Computed values

| crystal | space group | system | theory | remark | result | experiment |
|---|---|---|---|---|---|---|
| ScAl₂ (112̄0) | P6/mmm | 6.7 Å thick layer | DFT-HSE06 | - | theoretical band gap 0.00 eV | bulk ScAl2 (C15 (Cu2Mg type), Fd-3m): band gap 0 eV (a metal, no gap) |
| Cu4Ge | P4/nbm | - | WC | doubtful: it includes the strain energy of another functional's geometry | formation energy 0.13 eV per atom | - |
| BaAuIn₂Si | I4mm | - | DFT-r2SCAN | - | lattice constant a 4.661 Å; lattice constant c 11.62 Å | - |
| CrPt₅ (101) | P4/mmm | 10.6 Å thick layer | DFT-r2SCAN | - | work function 5.07 eV | - |
| SrSeO₃ (100) | Pnma | 6.2 Å thick layer | DFT-HSE06 | - | electron affinity 0.89 eV | - |
| MnIn₂SnO₆ | R3̄ | neutral copper interstitial defect, 30 atoms/cell | PBEsol+DMFT | not the ground state | largest lasting moment of a d shell in the paramagnet 4.845 μB; largest instantaneous moment of a d shell 4.861 μB | - |
| YPd8Ga4 | C2/m | Sn substituting for Ga, 1 in 8 | DFT-r2SCAN | - | lattice constant a 10.30 Å; lattice constant b 8.823 Å; lattice constant c 5.368 Å; mean distance from the doped site to its 10 nearest neighbours 2.712 Å; change in volume per atom 2.044 % | - |
| Sc₄GeS₃ | - | (100) surface slab, ca. 8 Å thick | DFT-HSE06 | doubtful | density of states within about 0.2 eV of the Fermi level 0.262 states/eV per atom | - |
| Sr₂Cu₃InSn₄ | C222 | calcium atom occupying a strontium lattice site, on 1 of 6 sublattice sites | DFT-PBEsol | - | density of states within about 0.4 eV of the Fermi level 0.305 states/eV per atom | - |
| W₅Mo₇ (100) | C2/m | 6.7 Å thick layer | r2SCAN+SOC | doubtful | density of states within about 0.2 eV of the Fermi level 0.768 states/eV per atom | - |
| Ga₂PSb | Pmn2₁ | - | DFT-r2SCAN | - | formation energy -0.29 eV per atom | - |
| hexagonal LaH₃O₃ (0001) | - | 7.6 Å thick layer | BLYP | - | ionization energy 5.38 eV | - |